{"compound": "Ca₃PbS₄", "space_group": "P4/mmm", "system": "under 8 GPa pressure", "method": "PBEsol", "frequency of the lowest Γ-point optical mode (negative values denote imaginary frequencies) [cm^-1]": 47.25}
{"compound": "K₃H₃BrCl₂I₃", "space_group": "P1", "method": "PBE0", "calculated energy gap [eV]": 5.72}